DFT results

Compound  Space group  Method  Result
BaCo2(PO4)2·H2O  C2, monoclinic  r²SCAN+U shifted to the HSE06 gap  refractive index at 589 nm at 44° to the c axis 1.69; refractive index along the b axis at 589 nm 1.70; RI at 589 nm (vibration direction 42° from a) 1.71
Cu2AsO5  Cmcm, orthorhombic  r²SCAN shifted to the HSE06 gap  refractive index n along [100] at λ = 589 nm 3.07; refractive index along the b axis at 589 nm 2.98; refractive index n in the crystallographic c direction at λ = 589 nm 2.89
LiNpTi2O8  C2/m  r²SCAN shifted to the HSE06 gap  RI at 589 nm (vibration direction 40° from a) 2.36; refractive index along the b axis at 589 nm 2.43; refractive index at 589 nm at 38° to the c axis 2.53
Sc2BiK3Se6  C2/m, monoclinic  r²SCAN+rVV10 shifted to the HSE06 gap  refractive index along c* at a wavelength of 589 nm 2.52; refractive index along the b axis at 589 nm 2.85; refractive index n along [100] at λ = 589 nm 2.85